Simulation summary

r2SCAN+rVV10//rev-vdW-DF2 run on the reaction TiBr4* + H* → TiBr3* + HBr* on Al-terminated Al3Ti(110) (remark: the same calculation in rev-vdW-DF2 missed its lab check; may include the slab's own magnetism; the program warned about an electronic state; only an estimate, as no saddle converged) finished: activation energy Ea (reference: reactants adsorbed separately) = 1.72 eV